First-principles data

ordered AuAlSe$_{0.5}$Te$_{1.5}$ (space group C2) by r2SCAN => V/N 28.6 Å3/atom
VSn$_3$N (space group C2/m) by PBEsol (remark: doubtful: the cells may differ in a second way, such as a distortion that only some of them made, so their differences needn't come from the stated change) => V/N 20.8 Å3/atom
W3ZrS7Te (space group P3m1), at 2 GPa by r2SCAN+D3(BJ) (remark: doubtful: the average over energy may be far from the value at the Fermi level itself, and can even change the other way) => density of electronic states g(E) within roughly 0.4 eV on either side of the Fermi level 0.151 states/eV per atom
Nb$_7$Ta$_2$ (space group C2/m) by r2SCAN (remark: doubtful: the k-mesh, or the interpolation on it, may be too coarse) => a 13.74 Å, b-axis lattice constant 4.659 Å, c-axis length 5.442 Å
Ti$_3$Si$_4$C$_7$ (space group R3m), +0.8% biaxial strain in the (0001) plane by HLE16 (remark: doubtful) => harmonic average of the effective mass of holes over crystal directions 0.758 m_0
BiInBa$_2$O$_6$ (space group P4/mmm), P4/mmm order with 33% unlike pairs by HSE06 => computed band gap E$_g$ 0.00 eV
CB$_4$Cl$_6$O (space group R3m), at 1.5 GPa by MACE-MPA-0+D3(BJ) (machine-learned potential) => lowest zone-centre optic mode frequency (negative when imaginary) 19.36 cm-1
Pt$_3$PdSi$_8$ (space group Pm$\bar{3}$m) by SevenNet-l3i5 (machine-learned potential) => longitudinal wave velocity of the polycrystalline aggregate 4.791 km s⁻¹, transverse sound velocity v$_t$ of the polycrystalline aggregate 1.485 km s⁻¹, Debye temperature derived from elastic moduli 199.3 K
ordered SnSe$_{0.5}$Te$_{0.5}$ (space group Cm), -0.5% uniaxial strain along [100] by r2SCAN+rVV10 => effective mass of electrons 0.17 m_0
Ni$_2$Rh$_5$Re (space group I4/mmm) by r2SCAN => density of electronic states g(E) within roughly 0.2 eV on either side of the Fermi level 1.013 states/eV per atom, spin polarization P close to the Fermi level -21.17 %, largest local spin magnetic moment μ$_{spin}$ 0.701 Bohr magnetons
HgZn$_5$S$_4$Se$_2$ (space group P3m1) by SevenNet-0 (machine-learned potential) => Hill-averaged shear modulus G$_H$ 22.65 GPa, VRH Young's modulus 60.35 GPa, elastic stiffness c11 91.38 GPa, elastic stiffness c12 47.62 GPa, elastic stiffness c13 39.02 GPa, elastic stiffness c33 105.4 GPa
Au3Mg (space group I4/mmm), +1% uniaxial strain along [001] by HSE06 => computed band gap E$_g$ 0.00 eV
SnPbSSe (space group Pmm2) by TASK (remark: doubtful) => harmonic average of the effective mass of holes over crystal directions 0.402 m_0
Cd$_3$Ni$_2$Zr (space group P6/mmm) by PET-OMat-S (machine-learned potential) => ΔE$_f$ 0.09 eV/atom
ordered Hf$_{1.5}$Ti$_{0.5}$CS (space group P$\bar{3}$m1), -1.2% biaxial strain in the (0001) plane by r2SCAN => ε$_⊥$ (normal to the (0001) plane) 0.687 %
AuCu$_2$Ba$_4$ (space group P1), P1 order by HSE06 => computed band gap E$_g$ 0.00 eV